* wurtzite AlN, complex formed by germanium incorporated on the aluminum sublattice and a nitrogen monovacancy, charge +1, spin 1/2, about Cs symmetry, nucleus: N with 4 Al at 1.86 to 1.90 Å, 4.77 Å from the atom with the most spin, mean of 2 alike: PBEsol on HSE06 geometries ¹⁴N Fermi contact hyperfine constant 12.4 MHz, ¹⁴N anisotropic hyperfine constant b (A∥ = a + 2b) 2.03 MHz, ¹⁴N nuclear quadrupole coupling constant 0.15 MHz, N↑ − N↓ in the atom's Voronoi cell 0.044 electrons
* beta-Si3N4 (space group P63/m, No. 176), mercury incorporated on the silicon sublattice, charge 0, spin 1, about Cs symmetry, nucleus: N with 2 Si at 1.73 Å and 1 Hg at 2.16 Å, with the most spin: HSE06 ¹⁴N Fermi contact hyperfine constant 13.6 MHz, ¹⁴N anisotropic hyperfine constant b (A∥ = a + 2b) 17.9 MHz, ¹⁴N nuclear quadrupole coupling constant 4.39 MHz, asymmetry of the EFG tensor 0.47, N↑ − N↓ in the atom's Voronoi cell 0.738 electrons, s contribution to the site's PAW-sphere spin magnetisation 0.019 electrons
* B1 MgO, complex formed by nitrogen incorporated on the oxygen sublattice and sodium incorporated on the magnesium sublattice, charge -1, spin 1/2, about C4v symmetry, nucleus: N with 5 Mg at 2.10 to 2.12 Å and 1 Na at 2.21 Å, part of the defect and with the most spin: HSE06 ¹⁴N Fermi contact hyperfine constant 14.5 MHz, ¹⁴N anisotropic hyperfine constant b (A∥ = a + 2b) 37.4 MHz, ¹⁴N nuclear quadrupole coupling constant 6.74 MHz, asymmetry of the EFG tensor 0.00, N↑ − N↓ in the atom's Voronoi cell 0.817 electrons, s contribution to the site's PAW-sphere spin magnetisation 0.016 electrons
* wurtzite GaN (space group P63mc), Be on Ga's site next to In on Ga's site, charge 0, spin 1/2, about C1 symmetry, nucleus: N with 4 Ga at 1.95 to 1.96 Å, 2.98 Å from the atom with the most spin: HSE06 ¹⁴N Fermi contact hyperfine constant 4.12 MHz, ¹⁴N anisotropic hyperfine constant b (A∥ = a + 2b) 2.53 MHz, ¹⁴N nuclear quadrupole coupling constant 0.23 MHz, asymmetry of the EFG tensor 0.33, N↑ − N↓ in the atom's Voronoi cell 0.044 electrons, s contribution to the site's PAW-sphere spin magnetisation 0.002 electrons